Simulation summary

At the r2SCAN level, the (211) surface plane of W3Cr (space group Fm-3m, No. 225) shows a WF of 4.29 eV. At the derived from HSE06, and from the study of doping limits (r2SCAN+rVV10, against HSE06's band edges) level, Cu2ZnSiTe4 (space group I-4, No. 82) shows an energy difference between the n-type and p-type doping limits of 0.54 eV.